Computed values

RbCuS [I4/mmm] was studied in r2SCAN, where its formation energy per atom equals -0.8 eV per atom.
Within rVV10, TiSe2 [P21/c] (remark: doubtful: it includes the strain energy of another functional's geometry) is found to have a formation energy per atom of -0.9 eV per atom.
Within HSE06, Pb5HgSe3Te3 [P3m1] is found to have a formation energy per atom of -0.4 eV per atom.
Sc3ZrSn2 [P-4m2] was studied in SCAN (remark: doubtful: it includes the strain energy of another functional's geometry), where its formation energy per atom equals -0.6 eV per atom.
Mg2Sn4Te2SSe3 [Cm] was studied in MACE-MPA-0 (machine-learned potential), where its formation energy per atom equals -0.6 eV per atom.
YGaTe2 [Amm2] was studied in LDA, where its formation energy per atom equals -1.0 eV per atom.
Within HSE06, Sn2ZnN [C2/m] is found to have a formation energy per atom of 0.5 eV per atom.
Co2InGe2 [P-3m1] was studied in SCAN, where its formation energy per atom equals 0.0 eV per atom.
Within r2SCAN+rVV10, CrTaF6 [Fm-3m] is found to have a formation energy per atom of -3.0 eV per atom.
Within r2SCAN+D3(BJ), La5Nb2O12 [C2/m] is found to have a formation energy per atom of -3.5 eV per atom.
Zr2Ta2CoIrSi4 [C222] was studied in LDA (remark: doubtful: it includes the strain energy of another functional's geometry), where its formation energy per atom equals -0.5 eV per atom.
MgLaY [Cmcm] was studied in PBEsol, where its formation energy per atom equals 0.0 eV per atom.